Computed values

formula  symmetry  case  theory  Er displacement from the ideal lattice site, charge state +1 [Å]
ordered Hf0.5Zr0.5O2  Cmmm, No. 65  erbium on the hafnium site  DD-RSH-CAM  0.12